{"formula": "wurtzite ZnO with Ga on 12.5% of the cation sites and compensating vacancies on 6.25% of the cation sites", "case": "stress-free, one quasi-random Zn39Ga6O48 cell", "xc": "HSE06", "remark": "not checked against measurements", "thickness-extensional coupling factor squared, k_t² [%]": 8.3}
{"formula": "antipolar orthorhombic (Pbca) ZrO₂ doped with 12.5 cat.% Ce", "case": "coherent with the (111) plane of the polar phase at 0% biaxial strain, in its own most stable orientation, one SQS supercell (Zr₂₈Ce₄O₆₄)", "xc": "r2SCAN", "remark": "not checked against measurements", "ΔE relative to the polar Pca2_1 film [meV per formula unit]": 0.4}
{"formula": "reactant complex of the gas-phase reaction Hf(CH3O)(MeCp)2(CH3) + Si(O)(OSiH3)2 → Hf(OSi(OCH3)(OSiH3)2)(MeCp)2(CH3)", "case": "singlet; second reactant: a molecular model of a silanone, which is an Si=O; surface modeled: silica", "xc": "ωB97X-D3(BJ)", "entropy relative to the separated reactants at 298 K and 1 bar [J/(mol K)]": -245.1, "length of the additional Hf-O bond between the two reactants [Å]": 2.29, "order of the additional hafnium-oxygen bond between the two reacting species from Mayer analysis": 0.27, "Σq_Hirshfeld (atoms of reactant 1) [e]": 0.34}
{"formula": "amorphous ternary oxide containing gallium and zinc in a mole ratio of 1 to 5", "case": "Zn atom (bonded to 4 O; 3.40 Å from the defect) at interstitial H (charge -1; as a hydroxyl; nearest metals Zn at 2.5 Å, Zn at 2.5 Å, Zn at 3.3 Å, Zn at 3.4 Å and Zn at 3.6 Å)", "xc": "LAK on r²SCAN geometries", "remark": "such values missed their lab check; a learned potential made the glass; it may ionize in a larger cell; metals trap two of the electrons, and in HSE06 such forms are almost never as stable as charge +1", "C_Q (e²qQ/h) of ⁶⁷Zn [MHz]": 27.1}
{"formula": "osmium (Os)", "sg": "#194", "case": "vacancy-mediated migration of Ni, Os-site substitutional–vacancy pair, vacancy also on the Os site", "xc": "PBEsol on r²SCAN geometries", "remark": "not checked against measurements", "Em in the (001) plane [eV]": 2.86, "Em (3D), upper bound [eV]": 2.98, "peak energy of the highest impurity–vacancy exchange step, measured from the most strongly bound impurity–vacancy pair [eV]": 1.92, "solute–vacancy binding energy (positive = attractive) [eV]": 0.22}
{"formula": "low quartz (silicon(IV) oxide)", "case": "B interstitial defect, spin-polarized, total moment 1 μB at charge state +2 and 0 μB at charge state +1, not the lowest-energy structure but a metastable one at charge state +2", "xc": "r2SCAN", "remark": "one charge is never the lowest (negative U); from an extrapolated curve; such barriers missed their lab check, and real ones can be far lower", "ΔEb for e⁻ capture (Marcus), initial charge state +2 [eV]": 2.15, "Marcus activation energy for hole capture by the defect in charge state +1 [eV]": 0.29}
{"formula": "monoclinic ZrO2", "sg": "P21/c", "case": "Nb on Zr's site next to a vacancy of O, charge +2, spin 1/2, on the O site with 3 Zr at a mean 2.09 Å, about C1 symmetry, nucleus: Zr with 6 O at 2.04 to 2.24 Å, 3.57 Å from the atom with the most spin", "xc": "r²SCAN on HSE06 geometries", "site spin magnetisation (Voronoi-cell integration) [electrons]": 0.061}
{"formula": "beta-carborundum", "case": "Mn interstitial defect, defects of charge +1, ignoring scattering from mobile carriers", "xc": "PBEsol (partly with r²SCAN force constants) + T-matrix and Boltzmann transport", "remark": "the same calculation in r2SCAN missed its lab check on dopants that give free carriers; the defect's scattering is probably a little low; may not be converged in the phonon mesh", "κ_lat(300 K) at a defect concentration of 1×10¹⁷ cm⁻³ [W m⁻¹ K⁻¹]": 482, "lattice thermal conductivity at room temperature for a defect concentration of 1 × 10¹⁸ cm⁻³ [W m⁻¹ K⁻¹]": 475, "lattice heat conductivity for 1 × 10¹⁹ defects per cubic centimeter at room temperature [W m⁻¹ K⁻¹]": 419, "κL at room temperature with 1 × 10²⁰ defects/cm³ [W m⁻¹ K⁻¹]": 242, "lattice part of the thermal conductivity at room temperature with 1 × 10²¹ defects per cm³ [W m⁻¹ K⁻¹]": 93.5}
{"formula": "scandium trialuminide (Al₃Sc)", "sg": "#221", "case": "L1₂, (110) plane, [001] shear direction, other stresses zero", "xc": "r2SCAN", "energy increase ΔE relative to the unsheared crystal at 1.4% shear strain [meV atom⁻¹]": 0.9, "energy increase ΔE relative to the unsheared crystal at 3.5% shear strain [meV atom⁻¹]": 5.6, "energy increase ΔE relative to the unsheared crystal at 7% shear strain [meV atom⁻¹]": 21.7, "energy increase ΔE relative to the unsheared crystal at 10.5% shear strain [meV atom⁻¹]": 47.5, "energy increase ΔE relative to the unsheared crystal at 14% shear strain [meV atom⁻¹]": 82.8, "energy increase ΔE relative to the unsheared crystal at 17.5% shear strain [meV atom⁻¹]": 126.3}
{"formula": "a-InGaZnO (In:Ga:Zn = 1:4:1)", "case": "O atom (neighbours Ga at 1.86 Å (which has 5 O), Ga at 1.89 Å (5 O), In at 2.11 Å (5 O)), undefected host, quenched structure no. 7, broadening width 1 eV, energies corrected to reproduce the experimental peak in ZnO", "xc": "r²SCAN with a full core hole", "remark": "not checked against measurements; a learned potential made the glass", "O K-edge absorption cross section at the 1st of 2 peaks [Mb]": 1.21, "O K-edge absorption cross section at the 2nd of 2 peaks [Mb]": 0.70}
{"formula": "reaction Ni(CH2CHCH2)(Cp)* → Ni(cyclo[CCHCHCHCH])(CH2CHCH2)* + H* on Ni-terminated δ-Ni2Si(100) (axes b < a < c) precovered with 3.8 Cl per nm²", "case": "simulation cell of 1.05 nm² in the surface plane", "xc": "r²SCAN+rVV10//rev-vdW-DF2", "remark": "the same calculation in rev-vdW-DF2 missed its lab check on clean surfaces' barriers; the layer rearranges into a higher form than its reference, and a lower one may exist", "activation energy from the adsorbed reactant [eV]": 1.29, "TS energy vs. gas-phase reactant [eV]": -1.44}
{"formula": "HfZrO4", "sg": "Pc", "case": "Y on Zr's site next to interstitial H, net spin 0 μB at charge 0 and 1 μB at charge -1", "xc": "r2SCAN", "remark": "one charge is never the lowest (negative U); one charge would lose its carrier to a band; the host also self-traps holes; from an extrapolated curve; such barriers missed their lab check, and real ones can be far lower", "classical hole trapping barrier from configuration-coordinate potential energy curves, defect charge -1 before capture [eV]": 1.98}
{"formula": "the reaction Al(Me-amd)* → Al* + Me-amd* on Cu(111)", "case": "Me-amd: N,N'-dimethylacetamidinate", "xc": "RPBE//rev-vdW-DF2", "remark": "DFT didn't follow the whole path", "activation energy from the adsorbed reactant [eV]": 2.27}
{"formula": "hexagonal La2O3", "sg": "P-3m1", "case": "C on O's site, net spin 1 μB at charge +1 and 2 μB at charge 0, in a metastable form at charge 0", "xc": "HSE06", "remark": "one charge is never the lowest (negative U); the host also self-traps holes; such energies were too low in their lab check", "vertical optical emission energy, defect to valence band, charge 0 before capture [eV]": 3.27}
{"formula": "substitutional vanadium on an iridium site in a-Ir₄₅Ta₅₅", "case": "averaged over the different sites", "xc": "PBEsol on r²SCAN geometries", "remark": "not checked against measurements; a learned potential made the glass; some hops end in hardly any well; only 2 sites gave a value; sites were chosen for an easy hop of the host's atom", "jump barrier into an adjacent iridium vacancy [eV]": 0.91}
{"formula": "surface reaction Si₃H₈(ad) → SiH₃SiHSiH₃(ad) + H(ad) on the Si termination of tetragonal WSi₂(112) in the presence of preadsorbed Si (9.6 atoms per nm²)", "case": "simulation cell of 1.24 nm² in the surface plane", "xc": "rev-vdW-DF2", "remark": "not checked against measurements; the surface itself rearranges", "ΔrE for separately adsorbed species [eV]": -0.89}
{"formula": "fluorinated anatase TiO₂(101), with 10.3 F per nm²", "case": "reaction Ti* + 4 F* + H(Me2amd)(g) → Ti vacancy + TiF3(Me2amd)(g) + HF(g) (Me2amd = N,N'-dimethylacetamidinate) at a top Ti atom (originally bonded to 4 O and 2 F), lateral cell area of 1.16 nm²", "xc": "rev-vdW-DF2//r²SCAN+rVV10", "remark": "r2SCAN+rVV10 missed its lab check on which materials etch", "overall ΔE per removed atom [eV]": 3.30}
{"formula": "reaction Rh(hfac)(CO)2* → Rh(hfac)(CO)* + CO* on Rh(111) precovered with 2.5 CH3 per nm²", "case": "1.57 nm² cell, hfac: hexafluoroacetylacetonate", "xc": "RPBE//rev-vdW-DF2", "remark": "the search may have missed a lower arrangement of the layer", "activation energy from the adsorbed reactant [eV]": 0.10, "TS energy vs. gas-phase reactant [eV]": -0.33, "ΔEa,app (covered − clean), with gas-phase reference states [eV]": -0.19}
{"formula": "amorphous Ga-Zn oxide (Ga:Zn = 5:1)", "case": "O atom (bonded to 3 Ga; 3.18 Å from the defect) at an O vacancy (charge 0; the missing O was bonded to 2 Ga and 1 Zn; nearest metals Ga at 1.6 Å, Ga at 1.7 Å, Zn at 2.6 Å, Ga at 3.0 Å and Ga at 3.3 Å)", "xc": "HSE06 on r²SCAN geometries", "remark": "such values missed their lab check; a learned potential made the glass", "¹⁷O quadrupolar coupling constant C_Q [MHz]": 4.54}
{"formula": "sapphire (aluminum(III) oxide)", "case": "complex formed by Y at the Al position and Zr at the Al position, charge +1, atom: O with 2 Al at 1.87 to 1.88 Å, 1 Zr at 2.12 Å and 1 Y at 2.35 Å, 2.1 Å from the defect", "xc": "r2SCAN", "O Bader charge q (ground state) [e]": -1.54, "Bader charge difference Δq of O (defective minus pristine crystal) [e]": 0.13}
{"formula": "the reaction AlI3* → AlI2* + I* on Al/Ir-terminated IrAl(110) precovered with 2.9 CH2CHCH2 per nm²", "case": "1.02 nm² cell", "xc": "harmonic transition-state theory on r²SCAN+rVV10//rev-vdW-DF2", "remark": "the same calculation in rev-vdW-DF2 missed its lab check on clean surfaces' barriers; the saddle has no imaginary mode on a rigid slab; may be too fast, as any rise to the separated fragments isn't counted", "base-10 logarithm of the forward reaction rate constant in s⁻¹ at 200 °C": 10.2, "base-10 logarithm of the forward reaction rate constant in s⁻¹ at 300 °C": 10.6, "base-10 logarithm of the forward reaction rate constant in s⁻¹ at 400 °C": 11.0, "log10(reaction probability per collision from the gas) at 300 °C, site blocking by the layer ignored": 0.0}
{"formula": "amorphous In-Ga oxide (In:Ga = 2:1)", "case": "O atom (bonded to 1 In and 2 Ga at 1.80 to 2.13 Å), defect-free, quenched sample 6", "xc": "HSE06 on r²SCAN geometries", "remark": "such values missed their lab check; a learned potential made the glass", "¹⁷O quadrupolar coupling constant C_Q [MHz]": 6.19}
{"formula": "the reaction ZrCpCl3* + H* → ZrCl3* + CpH* on Al-terminated D023-ZrAl3(110)", "xc": "RPBE//rev-vdW-DF2", "remark": "this method puts whole depositions too far uphill", "ΔrE for separately adsorbed species [eV]": 0.51}
{"formula": "gallium monoarsenide (GaAs)", "case": "complex formed by Be at the Ga position and a missing As atom, net spin moment: 0 μB for charge +2, 1 μB for charge +1", "xc": "r2SCAN", "remark": "one charge is never the lowest (negative U); such values missed their lab check", "emission linewidth at 0 K for electron capture by the +2 charge state [eV]": 0.13}